At the r2SCAN level, Ti substituting for Zr (site 2 of 3) in zirconium nitride Zr₅N₂ in P1̄, triclinic (on 1 of 20 sublattice sites) shows a density of states within about 0.4 eV of the Fermi energy of 0.633 states/eV per atom.

According to PBEsol, a (001) film of scandium arsenide (thickness ~14 Å, Ti replacing the outermost Sc atoms) has a density of states within about 0.2 eV of the Fermi energy of 0.578 states/eV per atom.

According to HSE06, Pt5CdP in P4/mmm has a density of states within about 0.4 eV of the Fermi energy of 0.312 states/eV per atom.

According to rev-vdW-DF2, a (101) film of La-Sc-Zn compound LaSc₅Zn₄ (roughly 10 angstroms thick, using the ordered phase's crystallographic axes) has a density of states within about 0.2 eV of the Fermi energy of 1.283 states/eV per atom.

At the PBEsol level, a neutral La monovacancy (next to 4 Ag, 8 La and 1 Sr) in Sr-La-Ag compound SrLa₂Ag in P4mm, tetragonal (32-atom supercell) shows a density of states within about 0.4 eV of the Fermi energy of 1.169 states/eV per atom.

According to HSE06, the (100) surface of InGa4AsSb4 in Imm2 (6.5 Å film) has a calculated bandgap of 0.7 eV.

According to PBEsol, TiNb2Pt in P42/mmc has a density of states within about 0.4 eV of the Fermi energy of 0.879 states/eV per atom.

According to HISS, the (110) face of Nb-Au compound Nb₃Au in P4/mmm, tetragonal (slab thickness = 7.1 Å) has a density of states within about 0.2 eV of the Fermi energy of 0.642 states/eV per atom.

According to revTPSS, the (010) surface of LiAlSe2 in Pna21 (4.1 Å film) has an electron affinity of 3.0 eV.

According to PBEsol0, the strontium calcium titanium nitride SrCaTi₂N₄ in P4mm, tetragonal has a calculated maximum bandgap in the neighbourhood of the Fermi energy of 2.567 eV and a calculated HOMO-LUMO gap of 2.567 eV.

According to r2SCAN+D3(BJ)-ATM, In4Al3P5Sb2 in Cm has a calculated maximum bandgap in the neighbourhood of the Fermi energy of 0.961 eV and a calculated HOMO-LUMO gap of 0.961 eV.

At the AM05 level, GeSe₃Sn₂Te in Cm, monoclinic (remark: doubtful: it includes the strain energy of another functional's geometry) shows a ΔH_mix relative to Sn₂GeTe₄ (C2/m) and Sn₂GeSe₄ (C2/m) of 10.94 meV/atom.

According to HISS, the Y-Ru-Cu-Zn compound Y₄RuCu₂Zn in R3̄m, rhombohedral has a density of states within about 0.4 eV of the Fermi energy of 0.517 states/eV per atom.

According to LDA, a (001) film of Sc-Ga-Al compound ScGaAl (roughly 8 angstroms thick, using the ordered phase's crystallographic axes) has a density of states within about 0.2 eV of the Fermi energy of 0.635 states/eV per atom.

At the PET-OMat-S (machine-learned potential) level, Al₂Ga₂P₃Sb in P3m1, trigonal shows an incompressibility of 67 GPa.

At the HSE06 level, Cl substituting for O (site 2 of 3) in BaNbP2O8 in C2/m (1 in 24) (remark: doubtful: the average over energy may be far from the value at the Fermi level itself, and can even change the other way) shows a density of states within about 0.4 eV of the Fermi energy of 0.174 states/eV per atom.

At the HSE06 level, the (100) face of strontium indium phosphide SrInP in Pnma, orthorhombic (slab thickness = 3.7 Å) (remark: doubtful: this k-mesh is coarse for a metal) shows an electron affinity of 3.1 eV.

According to PBEsol, the Hf-Ag-Au-Cu compound Hf₄Ag₃AuCu₁₆ in P4̄3m, cubic has a density of states within about 0.4 eV of the Fermi energy of 0.436 states/eV per atom and a ΔH_mix relative to HfAuCu₄ (F4̄3m) and HfAgCu₄ (F4̄3m) of -0.826 meV/atom.

At the PBEsol level, the (100) face of Ti-Pd-Au compound TiPdAu₂ in Pmmn, orthorhombic (slab thickness = 9.4 Å) shows a surface energy per unit area of 1.5 J/m2.

According to r2SCAN, the (001) face of chromium silver sulfide Cr₂AgS₄ in C2/m, monoclinic (slab thickness = 5.3 Å) (remark: doubtful) has a magnetization M of 0.1 μB per atom.

According to r2SCAN+rVV10, the Co-Rh-Pd compound Co₂RhPd₁₂ in C2/m, monoclinic (remark: doubtful: it includes the strain energy of another functional's geometry) has a ΔH_mix relative to RhPd₄ (R3̄m) and CoPd₄ (R3̄m) of -12.61 meV/atom.

At the PET-OMat-S+D3(BJ) (machine-learned potential) level, a neutral Ti-on-Hf antisite (site 1 of 2) in Hf2TiSnS8 in P3m1 (36-atom cell, from the pure elements) shows a defect formation enthalpy ΔH_f of 1.0 eV.

According to r2SCAN, a neutral O vacancy (next to 2 Ti and 1 Zr) in ZrTiO4 in I41md (36-atom cell) has a total magnetization of the cell of 2 μB and a maximum atom-resolved spin moment of 0.390 μB.

At the r2SCAN level, the titanium tungsten carbide Ti₂W₂C₃ in C2/m, monoclinic shows a heat of formation of -0.6 eV per atom.

At the PBEsol level, the Mn-Fe-Co-Al compound Mn₄Fe₃CoAl₄ in I4mm, tetragonal shows a density of states within about 0.4 eV of the Fermi energy of 0.863 states/eV per atom, a degree of spin polarisation around E_F of 7.90 %, a polycrystalline shear modulus in the Voigt-Reuss-Hill approximation of 116.2 GPa, a Young's modulus E in the Hill approximation of 289.9 GPa, a highest phonon frequency at q = 0 for the cell used in the calculation of 388.6 cm^-1 and a maximum atom-resolved spin moment of 1.950 μB.

At the HISS level, Si substituting for Ge in TiRh4Zn2Ge in P4/mmm (1 in 4) shows a density of states within about 0.4 eV of the Fermi energy of 0.211 states/eV per atom.

According to mBEEF, a (010)-oriented HfIn₂O₇Si surface in Cm, monoclinic (slab thickness = 13.2 Å) has an IP of 7.2 eV.

According to r2SCAN+rVV10, a neutral Si vacancy (next to 3 Ni and 6 Ta) in TaNiSi in P-62m (27-atom cell) has a density of states within about 0.4 eV of the Fermi energy of 0.648 states/eV per atom.

According to r2SCAN, the strontium platinum palladium phosphide Sr₄PtPd₅P₆ in Immm, orthorhombic has a lattice parameter a of 4.196 Å, a unit-cell parameter b of 4.229 Å and a c lattice constant of 34.37 Å.

According to r2SCAN, C₁₄FHf₃Mo₃Zr₉ in Cm, monoclinic has a density of states within about 0.4 eV of the Fermi energy of 0.256 states/eV per atom.

At the SCAN level, the Ba-Sr-Pt-Sn compound BaSrPt₂Sn₆ in Amm2, orthorhombic shows a density of states within about 0.4 eV of the Fermi energy of 0.351 states/eV per atom.

According to r2SCAN+SOC, Ge substituting for Ga in Sc4RuCu2Ga in R-3m (1 in 4) has an energy of substitution of -0.4 eV.